First-principles data

Q: What does r²SCAN+rVV10 give for a slab model of the monoclinic Hf₀.₅Zr₀.₅O₂ (100) surface (P21/c, free-standing, 12 cation layers) (Hf and Zr in alternate planes, bare) (remark: not checked against measurements; the k-mesh can miss a band edge)?
A: The ionisation energy (mean of both faces) is 7.53 eV, the electron affinity (mean of both faces) is 3.54 eV and the calculated band gap (counting any surface states) is 3.98 eV.

Task: estimate the one-shot HSE06 on r²SCAN+rVV10 orbitals and geometries result for a free-standing (101) film of 6 cation layers cut from tetragonal (P42/nmc) HfO2 (indexed on a 3.6 × 3.6 × 5.2 Å cell, bare, doped with 1 N for O and 1 F for O per 45 Å² cell, dopants in the second cation layer) (remark: not checked against measurements; includes the doped film's leaving its phase; the k-mesh can miss a band edge).
Answer: ionisation energy (face near the dopants) 5.60 eV, ionisation energy (far face) 7.99 eV, electron affinity (face near the dopants) 1.74 eV, electron affinity (far face) 4.12 eV and calculated band gap (counting any surface states) 3.87 eV